Computed values

Formula & Case & Theory & Remark & Reverse activation energy relative to the separately adsorbed products [eV] \\
\hline
the reaction NH3* → NH2* + H* on Mo(110) precovered with 12.5 CO per nm² & 1.12 nm² cell & optB88-vdW//rev-vdW-DF2 & the same calculation in rev-vdW-DF2 missed its lab check on clean surfaces' barriers; the products may have a lower form, or attract & 0.91 \\